According to DFT (PBEsol), Hg₂Cd₂S₂TeSe [R3m, No. 160] (periodic 2/2 multilayer) has a ΔEf of -0.33 eV per atom. At the DFT (PBEsol) level, Zr₆Al₂BC [Fm-3m, No. 225] (periodic 1/1 multilayer) shows a V/N of 18.5 Å3/atom. At the HSE06 hybrid DFT level, Nb3Ta2Mo2 [R-3m] shows a calculated energy gap of 0.00 eV. According to r2SCAN+D3(BJ), Mg2Ag2AsP [P4mm] (1 + 1 superlattice) has a ΔEf of -0.36 eV per atom. According to RPA@PBEsol, Co₂Cu [I4/mmm, No. 139] (remark: doubtful: it includes the strain energy of another functional's geometry) has a ΔEf of 0.12 eV per atom. At the HSE06 hybrid DFT level, SrNiS₃ [P6₃/mmc, No. 194] shows a V/N of 20.4 Å3/atom. According to r2SCAN meta-GGA, Rh₂PtTi₂Al₂ [R3m, No. 160] (periodic 1/1 multilayer) has a harmonic average of the effective mass of holes over crystal directions of 1.079 m₀. At the DFT-LDA level, a freestanding sheet of HfBiTe (bilayer, parallel stacking, Te over Te) shows a near-Fermi-level density of states (DOS, window half-width ≈ 0.2 eV) of 0.432 states/eV per atom and an adhesion energy between the two layers of 0.410 J m-2. At the r2SCAN meta-GGA level, Hf₂SiGeO₈ [P2/c, No. 13] (periodic 2/2 multilayer) shows an average electron effective mass of 0.63 m₀. According to r2SCAN meta-GGA, In2SeS [P4/nmm] (2 + 2 superlattice) has a near-Fermi-level density of states (DOS, window half-width ≈ 0.4 eV) of 0.419 states/eV per atom. At the SevenNet-0 (machine-learned potential) level, BaSrGaNbO6 [R-3m] (2 + 2 superlattice) shows a V/N of 13.3 Å3/atom. At the DFT (PBEsol) level, MgZnC [P4/nmm] (1 + 1 superlattice) shows a lowest photon energy hν with α ≥ 10 μm⁻¹ of 2.347 eV, a reflectance (589 nm) of 32.93 %, a RI at 589 nm of 3.657, an extinction coefficient κ (λ = 589 nm) of 0.350, a RI at 193 nm of 2.054 and an extinction coefficient κ (λ = 193 nm) of 2.799. According to OFR2, PtSiGe [P4/mmm, No. 123] (periodic 2/2 multilayer) has a ΔEf of -0.36 eV per atom. At the DFT (PBEsol) level, GdCuSi [P6₃/mmc, No. 194] shows a V/N of 18.4 Å3/atom. At the WC level, D0a Cu₃Al shows a near-Fermi-level density of states (DOS, window half-width ≈ 0.4 eV) of 0.308 states/eV per atom. According to r2SCAN meta-GGA, Ba₂SbSnP [P2₁/m, No. 11] has a length of lattice vector a of 7.849 Å, a lattice parameter b of 4.627 Å, a mass density of 4.756 g/cm3, a mean NN distance of 2.848 Å, a β (conventional cell) of 108.9 deg and an average P nearest-neighbor distance of 2.538 Å.